Formula & Space group & System & Functional & Remark & Result \\
\hline
LaZr2Ga2 & #139 & neutral lanthanum interstitial, supercell of 25 atoms & r2SCAN+SOC & - & DOS near EF (about ±0.4 eV) 0.872 states/eV per atom \\
HfZrCTe & #164 & - & optB88-vdW & - & DOS near EF (about ±0.4 eV) 0.264 states/eV per atom \\
Mg3Y3AuCu2 & P31m & neutral Cu vacancy, 27-atom cell & v2-sregTM & - & DOS near EF (about ±0.4 eV) 0.833 states/eV per atom \\
phi-AgIn2 & - & aluminum at the indium position, dopant: Al, 6.25% & GGA-PBEsol & doubtful: the k-mesh, or the interpolation on it, may be too coarse & DOS near EF (about ±0.4 eV) 0.356 states/eV per atom \\
Y8C3NSe4 & R-3m & P substituting for Se (site 1 of 2), 1 in 8 & r²SCAN & - & DOS near EF (about ±0.4 eV) 0.105 states/eV per atom \\
LaY4 & #166 & - & HSE12s & - & DOS near EF (about ±0.4 eV) 1.409 states/eV per atom \\
Pr3Tl & Pm-3m & - & GGA-PBEsol & - & DOS near EF (about ±0.4 eV) 5.435 states/eV per atom; spin polarisation near the Fermi level 80.22 %; max. atomic spin moment ms 2.362 Bohr magnetons \\
Sc3Zr5N8 & R-3m & neutral Sc vacancy, 32-atom cell & HSE & - & DOS near EF (about ±0.4 eV) 0.180 states/eV per atom \\